{"compound": "freestanding (001)-oriented HfO₂ thin film 6 cation layers thick, cut from the ferroelectric orthorhombic Pca2_1 phase", "system": "spontaneous polarization along c, positive termination takes up 1 NH₂⁻ and negative termination 1 H⁺, both per 26 Å²", "method": "r2SCAN+rVV10", "remark": "not checked against measurements", "ECN of cation layer 1 from the P+ surface": 5.5, "ECN of cation layer 2 from the P+ surface": 6.8, "ECN of cation layer 3 from the P+ surface": 6.8, "ECN of cation layer 4 from the P+ surface": 6.8, "ECN of cation layer 5 from the P+ surface": 6.7, "ECN of cation layer 6 from the P+ surface": 5.8}
{"compound": "freestanding (111)-oriented ZrO₂ thin film 5 cation layers thick, cut from the ferroelectric orthorhombic Pca2_1 phase", "system": "polar axis [001], H₂O-covered surfaces (1 H₂O/46 Å² each)", "method": "r2SCAN+rVV10", "remark": "not checked against measurements; it may have no barrier to the lower form; only metastable", "ECN of cation layer 1 from the P+ surface": 5.8, "ECN of cation layer 2 from the P+ surface": 6.6, "ECN of cation layer 3 from the P+ surface": 6.5, "ECN of cation layer 4 from the P+ surface": 6.4, "ECN of cation layer 5 from the P+ surface": 5.9}
{"compound": "vacuum-separated Hf₀.₅Zr₀.₅O₂ (001) slab containing 6 cation layers and constructed from the monoclinic structure (space group P21/c)", "system": "ordering: alternating Hf/Zr planes, biaxial strain: -3%, adsorbates: none", "method": "r2SCAN+rVV10", "remark": "not checked against measurements", "effective CN in cation plane 1, counted from the surface of higher vacuum energy": 4.8, "effective CN in cation plane 2, counted from the surface of higher vacuum energy": 6.1, "effective CN in cation plane 3, counted from the surface of higher vacuum energy": 6.4, "effective CN in cation plane 4, counted from the surface of higher vacuum energy": 6.4, "effective CN in cation plane 5, counted from the surface of higher vacuum energy": 6.1, "effective CN in cation plane 6, counted from the surface of higher vacuum energy": 4.8}
{"compound": "a free-standing (112) film of 6 cation layers cut from anatase (I41/amd) TiO2", "system": "with 1 H2O taken up on each face per 29 Å² cell", "method": "r2SCAN+rVV10", "remark": "not checked against measurements", "effective coordination number (ECoN) of cation layer 1, counted from the surface (average of the two surfaces)": 4.7, "effective coordination number (ECoN) of cation layer 2, counted from the surface (average of the two surfaces)": 5.9, "effective coordination number (ECoN) of cation layer 3, counted from the surface (average of the two surfaces)": 6.0}